Calculated properties

## chalcopyrite BeSnAs₂ (space group I-42d), holes
HSE06 + spin-orbit coupling results
maximum power factor per unit relaxation time (PF/τ) at 300 K: 6.8 ×10¹⁰ W/(m K² s)
maximum power factor per unit relaxation time (PF/τ) at 600 K: 26 ×10¹⁰ W/(m K² s)
maximum power factor per unit relaxation time (PF/τ) at 900 K: 52 ×10¹⁰ W/(m K² s)